When tetragonal Sc2MnInC [P4/mmm] is calculated with r²SCAN, the modulus of the manganese nuclear quadrupole coupling e²Qq/h is 91.0 MHz, the position of the highest-frequency peak in the manganese NQR spectrum is 27.3 MHz, the principal EFG component Vzz at the In site is -6.82 ×10²¹ V/m², the asymmetry parameter η of the In EFG tensor is 0.00, the modulus of the indium nuclear quadrupole coupling e²Qq/h is 127 MHz and the position of the highest-frequency peak in the indium NQR spectrum is 21.2 MHz.